Simulation summary

r²SCAN gives the (01-1) surface of Ca4ZrN4 (P-1) an ionization energy of 2.5 eV. r²SCAN gives the (112) surface plane of MgMnTe2 (P-4m2, tetragonal) an ionization energy of 5.8 eV. r2SCAN+rVV10 gives the (001) surface plane of Ra2IrO5 (Pnma, orthorhombic) an ionization energy of 3.2 eV. r²SCAN predicts that the (10-10) surface plane of LaZrTa3O11 (P6_322, hexagonal) has an ionization energy of 7.6 eV. r²SCAN predicts that the (010) surface plane of K2GeOS2 (P2_1/c, monoclinic) has an ionization energy of 4.1 eV. r²SCAN predicts that the (110) surface plane of half-Heusler VRuSb has an ionization energy of 4.4 eV. r2SCAN+rVV10 gives the (0001) surface plane of TlDyS2 (R-3m, rhombohedral) (remark: 4f levels left out) an ionization energy of 4.5 eV. r²SCAN gives the (001) surface plane of β-cadmium diphosphide (P4_32_12, tetragonal) an ionization energy of 4.8 eV.